Calculated properties

formula, system, method, remark, result, experiment
amorphous Ba0.8Nb0.2O1.3 on Si, -, r2SCAN with hybrid band edges, a learned potential made the glass; this method failed its lab check, ΔEc (barrier for electrons) 1.094 eV; ΔEv (barrier for holes) 2.401 eV, -
P3̄m1 SrMg₂N₂(0001) with a Fm3̄m rhodium(111) overlayer, -, r2SCAN+rVV10, this method failed a lab check: work of separation, W_sep 1.71 J m⁻², -
In0.125Ga0.875P/Al0.75Ga0.25As on AlAs(001), -, HSE06 + SOC, -, barrier height for electrons going from the first layer to the second layer 0.147 eV; barrier height for holes going from the first layer to the second layer 0.119 eV; calculated Eg(first layer) 1.705 eV; calculated Eg(second layer) 1.971 eV, -
Fm3̄m sodium iodide (110) with a P6̄2m Pd₂Ge(101̄1) overlayer, -, r2SCAN+rVV10, this method failed a lab check: work of separation, W_sep 0.74 J m⁻², -
Fm3̄m barium fluoride (111) with a Fm3̄m platinum(111) overlayer, -, r2SCAN+rVV10, -, d_min (film–substrate) 2.19 Å; interfacial dipole 1.05 eV, -
R3̄m nickel bromide (0001) with a P3̄m1 palladium ditelluride (0001) overlayer, -, r2SCAN+rVV10, this method failed a lab check: work of separation, W_sep 0.24 J m⁻², -
Ir(111) on ZrSi(111) (FeB structure), -, r2SCAN+rVV10, -, vertical distance across the interface 1.35 Å, -
4H-SiC–a-Hf₀.₅Zr₀.₅O₁.₇₁N₀.₁₉ interface, -, dielectric-dependent PBE0, a learned potential made the glass, calculated gate dielectric bandgap 4.878 eV, -
cadmium sulfide/Hg₀.₂₅Cd₀.₇₅S heterojunction on Hg₀.₂₅Cd₀.₇₅S(110), -, HSE06 + SOC, -, barrier height for electrons going from the first layer to the second layer -0.314 eV; barrier height for holes going from the first layer to the second layer -0.177 eV; calculated Eg(first layer) 2.099 eV; calculated Eg(second layer) 1.608 eV, -
"a-ZrO₂ with a crystalline W₃MoC₄ metal gate, with 2 O/nm² at the interface", -, r2SCAN with HSE06 band edges, a learned potential made the glass; doubtful, p-type Schottky barrier height 3.358 eV, -
4H-SiC–a-Zr₀.₇Zn₀.₃O₁.₇ interface, -, r2SCAN, a learned potential made the glass, gate insulator density ρ_ins 5.289 g/cm³; ion-clamped dielectric constant of the insulator 4.337, -
F4̄3m silicon carbide (110)/F4̄3m gallium nitride (110) heterojunction, -, r2SCAN+rVV10, this method missed its lab check, barrier height for electrons going from the substrate to the film 0.10 eV, "the interface of SiC with GaN: conduction band offset = 0.62 eV (in size, on 6H-SiC, type-II)"
Pm3̄m ruthenium aluminide (110) with a P4₂/nmc zirconia(100) (distorted by relaxation) overlayer, -, r2SCAN+rVV10, this method missed its lab check, "bulk-crystal DC dielectric constant of the film material in the thickness direction 65.0; optical permittivity ε_opt of the film material (bulk crystal, along the film normal) 5.29", -
As substituting for Si at the TiC(111)/4H-SiC(0001̄) interface, at a coverage of 3.05 × 10¹⁴ atoms cm⁻², HSE06, a nearly equal site gives another shift; an idealized interface; the same calculation in r2SCAN failed its lab check on Si and Ge, "energy cost of moving the impurity from the main interface site to an Si site deep inside the 4H polytype of SiC 0.12 eV; E(X_Si, fourth atomic layer of 4H-SiC) − E(X, main interface site) 0.00 eV; E(X_Si, second atomic layer, 4H-SiC) − E(main interface site) 0.06 eV", -
MoSTe on WSi2N4, -, r2SCAN+rVV10 with HSE06 band edges, -, barrier height for electrons going from the bottom layer to the top layer -0.249 eV, -
Pm3̄m TmIn₃(110) contact on P3̄m1 samarium oxysulfide (011̄1), -, r2SCAN+rVV10 with HSE06 band edges, this method failed a lab check: a barrier's change between two metals on one substrate; 4f levels left out, n-type Schottky barrier height 1.05 eV; p-type Schottky barrier height 2.88 eV, -